Calculated properties

Calculations on NbV2Al (space group I4/mmm) with RPA@r²SCAN yield a mixing enthalpy with respect to P4/mmm V3Al and P4/mmm Nb3Al of 35.89 meV/atom.